First-principles data

When Pt4Cu3 (R3) is calculated with PET-MAD-S 1.6 (machine-learned potential), the lowest zone-centre optic mode frequency (negative when imaginary) is 83.98 cm^-1.